formula & space group & method & average bond length from Ir to its 12 closest atoms [Å] & average bond length from Co to its 12 closest atoms [Å] \\
\hline
CoIr3Ni & Cm & DFT-r2SCAN & 2.638 & 2.631 \\
Co3IrPt8 & C2/m & DFT-PBEsol & 2.714 & 2.695 \\